Relaxed structures from a DFT study of Ti at the Σ13 (510)[001] symmetric tilt grain boundary in fcc Al

They can include metastable forms and reference structures, such as a clean host or a free molecule. Learned potentials proposed many of the starting structures, and made any amorphous part.

A slab (Al203Ti), relaxed in r2SCAN with the first 30 atoms held:
204
Lattice="11.984 0 0 0 10.1844 0 0 0 39.64" pbc="T T F"
Al 2.999 7.162 18.449
Al 6.994 7.162 18.449
Al 10.988 7.162 18.449
Al 1.002 9.094 18.593
Al 4.996 9.094 18.593
Al 8.991 9.094 18.593
Al 2.999 0.992 18.834
Al 6.994 0.992 18.834
Al 10.988 0.992 18.834
Al 1.002 2.989 19.259
Al 4.996 2.989 19.259
Al 8.991 2.989 19.259
Al 2.999 4.817 20.253
Al 6.994 4.817 20.253
Al 10.988 4.817 20.253
Al 1.002 0.695 20.604
Al 4.996 0.695 20.604
Al 8.991 0.695 20.604
Al 1.002 6.855 20.649
Al 4.996 6.855 20.649
Al 8.991 6.855 20.649
Al 2.999 8.909 20.614
Al 6.994 8.909 20.614
Al 10.988 8.909 20.614
Al 1.002 3.091 21.874
Al 4.996 3.091 21.874
Al 8.991 3.091 21.874
Al 2.999 1.053 22.342
Al 6.994 1.053 22.342
Al 10.988 1.053 22.342
Al 2.909 9.658 6.624
Al 6.985 9.731 6.596
Al 11.064 9.658 6.619
Al 4.943 1.358 6.866
Al 9.031 1.358 6.864
Ti 0.993 1.439 6.96
Al 6.987 3.296 7.231
Al 3.028 3.362 7.292
Al 10.946 3.364 7.296
Al 0.996 5.246 7.618
Al 5.008 5.278 7.613
Al 8.963 5.281 7.611
Al 2.981 7.246 7.943
Al 10.992 7.246 7.937
Al 6.985 7.299 7.921
Al 4.963 9.227 8.437
Al 9.01 9.223 8.43
Al 0.994 9.258 8.494
Al 2.971 1.026 8.882
Al 6.987 1 8.899
Al 11.003 1.028 8.881
Al 4.996 2.945 9.24
Al 8.979 2.947 9.239
Al 0.995 2.947 9.251
Al 2.983 4.917 9.619
Al 6.987 4.906 9.582
Al 10.99 4.918 9.619
Al 8.994 6.849 9.949
Al 4.98 6.854 9.949
Al 0.995 6.873 9.982
Al 2.994 8.803 10.413
Al 6.985 8.786 10.402
Al 10.977 8.803 10.415
Al 4.988 0.569 10.815
Al 8.983 0.568 10.815
Al 0.994 0.576 10.858
Al 2.991 2.542 11.22
Al 10.983 2.543 11.219
Al 6.987 2.552 11.218
Al 0.996 4.504 11.604
Al 4.986 4.498 11.595
Al 8.991 4.497 11.59
Al 2.994 6.445 11.972
Al 6.988 6.439 11.958
Al 10.98 6.448 11.971
Al 0.995 8.39 12.375
Al 4.994 8.394 12.356
Al 8.977 8.391 12.355
Al 2.995 0.17 12.766
Al 6.987 0.175 12.754
Al 10.979 0.17 12.768
Al 4.991 2.15 13.153
Al 8.986 2.15 13.153
Al 0.996 2.161 13.174
Al 3 4.12 13.566
Al 6.99 4.116 13.565
Al 10.981 4.12 13.568
Al 8.987 6.067 13.948
Al 0.998 6.063 13.956
Al 4.993 6.068 13.95
Al 2.994 8.003 14.336
Al 6.99 8.003 14.333
Al 10.986 8.002 14.335
Al 0.999 9.964 14.715
Al 4.994 9.961 14.703
Al 8.986 9.96 14.704
Al 3.001 1.763 15.096
Al 6.993 1.761 15.087
Al 10.985 1.763 15.096
Al 1.001 3.744 15.526
Al 5 3.744 15.521
Al 8.988 3.744 15.519
Al 2.999 5.688 15.95
Al 10.986 5.69 15.948
Al 6.992 5.691 15.953
Al 1 7.591 16.322
Al 4.993 7.592 16.319
Al 8.989 7.591 16.317
Al 3 9.534 16.647
Al 6.991 9.534 16.645
Al 10.984 9.534 16.647
Al 1 1.351 16.974
Al 4.997 1.351 16.965
Al 8.986 1.352 16.965
Al 2.998 3.386 17.446
Al 10.986 3.388 17.445
Al 6.992 3.389 17.451
Al 1.001 5.341 18.012
Al 4.995 5.339 18.009
Al 8.991 5.34 18.008
Al 1 9.132 22.616
Al 4.997 9.132 22.615
Al 8.989 9.131 22.613
Al 2.995 7.189 22.781
Al 6.991 7.187 22.777
Al 10.987 7.187 22.779
Al 1 5.371 23.225
Al 4.992 5.371 23.226
Al 8.99 5.372 23.226
Al 2.999 3.421 23.736
Al 6.993 3.423 23.734
Al 10.987 3.422 23.735
Al 1.002 1.395 24.198
Al 4.997 1.395 24.198
Al 8.99 1.394 24.198
Al 3 9.583 24.542
Al 6.994 9.583 24.542
Al 10.989 9.583 24.542
Al 1.002 7.635 24.894
Al 4.996 7.636 24.895
Al 8.992 7.636 24.894
Al 6.992 5.719 25.249
Al 2.997 5.719 25.25
Al 10.987 5.719 25.251
Al 1 3.779 25.689
Al 4.995 3.778 25.689
Al 8.99 3.779 25.689
Al 2.995 1.797 26.099
Al 6.99 1.796 26.098
Al 10.986 1.797 26.099
Al 0.997 10.003 26.489
Al 4.991 10.003 26.49
Al 8.986 10.004 26.49
Al 2.994 8.033 26.871
Al 6.988 8.032 26.869
Al 10.982 8.033 26.871
Al 0.998 6.085 27.266
Al 4.992 6.083 27.266
Al 8.988 6.084 27.266
Al 2.996 4.133 27.665
Al 6.991 4.132 27.665
Al 10.987 4.133 27.666
Al 0.998 2.18 28.046
Al 4.992 2.179 28.046
Al 8.987 2.179 28.045
Al 2.994 0.225 28.431
Al 6.988 0.226 28.431
Al 10.983 0.225 28.431
Al 0.995 8.438 28.817
Al 4.989 8.437 28.817
Al 8.984 8.437 28.817
Al 2.994 6.469 29.228
Al 6.988 6.469 29.229
Al 10.984 6.469 29.227
Al 0.998 4.53 29.665
Al 4.992 4.531 29.667
Al 8.987 4.532 29.667
Al 2.995 2.581 30.034
Al 6.99 2.581 30.035
Al 10.985 2.581 30.035
Al 0.997 0.632 30.403
Al 4.992 0.632 30.404
Al 8.986 0.632 30.404
Al 2.994 8.879 30.755
Al 6.988 8.879 30.756
Al 10.984 8.879 30.756
Al 0.997 6.902 31.173
Al 4.992 6.902 31.175
Al 8.986 6.903 31.174
Al 2.994 4.947 31.706
Al 6.99 4.947 31.709
Al 10.984 4.947 31.707
Al 0.999 2.963 32.019
Al 4.994 2.962 32.018
Al 8.987 2.962 32.019
Al 2.994 1.017 32.402
Al 6.988 1.019 32.404
Al 10.983 1.019 32.401
Al 0.996 9.237 32.778
Al 4.992 9.238 32.78
Al 8.984 9.239 32.78
Al 2.994 7.363 33.035
Al 6.989 7.361 33.037
Al 10.984 7.363 33.037
